HISS run on Ti2O [P42/mnm] finished: calculated VBM–CBM gap = 0.00 eV
HSE06 run on Na4Ta3NbO12 [Im-3m] finished: calculated VBM–CBM gap = 3.49 eV
LDA run on BSe (boron monoselenide) [Fmm2] finished: calculated VBM–CBM gap = 1.69 eV
HISS+SOC run on ordered Zr1.5Ti0.5TaGe2 [Amm2] finished: calculated VBM–CBM gap = 0.00 eV
PBEsol run on Fe2SrS6 [P-31m] finished: calculated VBM–CBM gap = 0.00 eV
LDA run on Al2Ir [Fm-3m], -2% uniaxial strain along [111] finished: calculated VBM–CBM gap = 0.00 eV
PBEsol run on CuAg3Cd2Ge2S2Te6 [P1], at 8 GPa (remark: doubtful: this method may have relaxed the cell to another structure than the given one) finished: calculated VBM–CBM gap = 0.00 eV
sX-LDA run on ordered Cs0.5Rb0.5O [C2/c], on the lattice of CsKO2 finished: calculated VBM–CBM gap = 3.38 eV